Calculated properties

Formula & Case & Method & Bond distance of the new Mn-O bond in the product state [angstrom] \\
\hline
hydroxylated m-HfO2(-111) with 2.3 terminal and 2.3 bridging OH groups per nm² & reaction O-H* + Mn(EtCp)2 → O-Mn(EtCp)* + EtCpH (first ligand exchange), 1.31 nm² simulation cell & r²SCAN+rVV10 & 1.96 \\